Calculated properties

RPBE on r²SCAN geometries predicts that Mo on Al's site at the antiphase boundary on (110) in RhAl [Pm-3m] (with a shift of 1/2[1-11], after sliding sideways from the ideal structure) (remark: not checked against measurements; the guest's magnetic state differs between sites) has an E_seg at the site nearest the fault plane, negative for binding of -1.013 eV.

r2SCAN gives substitutional Bi on the As site at the (111) intrinsic stacking fault in AlAs [F4̄3m] (charge state 0) (remark: not checked against measurements) an E_seg at the site nearest the fault plane, negative for binding of -0.025 eV and a change in fault energy per 1% of sites, estimated for a dilute random solid solution of 0.0 mJ/m².

RPBE on r²SCAN geometries gives Pb on Ag's site at the top of the slip by 1/6[11-2] on (111) in Ag [Fm-3m] (remark: not checked against measurements) an E_seg at the site nearest the fault plane, negative for binding of -0.065 eV.

r2SCAN gives selenium on an arsenic site at an antiphase domain boundary lying on (110) in InAs [F4̄3m] (translated along the interface relative to the ideal geometry, total charge +1) (remark: not checked against measurements) an E_seg at the site nearest the fault plane, negative for binding of 0.456 eV and a ΔE_seg (most favorable site near the fault, negative = segregation favored) of -0.044 eV.

PBEsol on r²SCAN geometries gives V_O at the I_2 basal-plane stacking fault on (0001) in ZnO [P6₃mc] (charge state 0) (remark: not checked against measurements) an E_seg at the site nearest the fault plane, negative for binding of -0.013 eV and a ΔE_seg (most favorable site near the fault, negative = segregation favored) of -0.014 eV.

PBEsol on rescaled r²SCAN geometries (VASP) predicts that B on Si's site at the intrinsic stacking fault on (111) in SiC [F-43m] (charge -1) (remark: not checked against measurements; uncertain by about 0.01 eV from the potential step across the fault) has a dopant segregation energy at the site closest to the fault plane, taken from the side of the polar fault with the lower dopant energy, negative values meaning segregation is favored of 0.124 eV and a minimum segregation energy over sites near the planar fault, for the side of the polar fault on which the defect has the lower energy, negative if bound to the fault of -0.004 eV.

r2SCAN gives Li replacing Ru at the peak of the γ-surface path for a 1/3[11̄00] displacement on (0001) in Ru [P6₃/mmc] (remark: not checked against measurements; the reference site may not be converged) an E_seg at the site nearest the fault plane, negative for binding of -0.576 eV and a change in fault energy per 1% of sites, estimated for a dilute random solid solution of -24.6 mJ/m².

PBEsol on rescaled r²SCAN geometries (VASP) predicts that Ge on Sb's site at the antiphase boundary on (110) in GaSb [F-43m] (charge -1) (remark: not checked against measurements) has an E_seg at the site nearest the fault plane, negative for binding of -0.101 eV.

rev-vdW-DF2 predicts that Sn in place of one Co atom 3.0 Å below the Co/Si-terminated CoSi(100) surface (remark: this method missed its lab check on pure metals; metastable, as a structure with a displaced host atom lies over 1 eV lower) has a segregation energy relative to the equivalent site 4.3 Å below the surface (negative if this site is favored) of -0.80 eV.

PBEsol on r²SCAN geometries gives Ag replacing Au at the peak of the γ-surface path for a 1/6[112̄] displacement on (111) in Au [Fm3̄m] (remark: not checked against measurements) an E_seg at the site nearest the fault plane, negative for binding of 0.023 eV and a ΔE_seg (most favorable site near the fault, negative = segregation favored) of 0.001 eV.

PBEsol on r²SCAN geometries predicts that Na substituting for Zn at the (111) coherent twin boundary in ZnSe [F4̄3m] (twinned by rotation, not reflection, net charge -1) (remark: not checked against measurements) has a dopant segregation energy at the site closest to the fault plane, taken from the side of the polar fault with the lower dopant energy, negative values meaning segregation is favored of -0.024 eV.

r²SCAN (VASP) gives substitutional Se on the As site at the (111) intrinsic stacking fault in GaAs [F4̄3m] (charge state +1) (remark: not checked against measurements; uncertain by about 0.005 eV from the potential step across the fault) a dopant segregation energy at the site closest to the fault plane, taken from the side of the polar fault with the lower dopant energy, negative values meaning segregation is favored of -0.026 eV.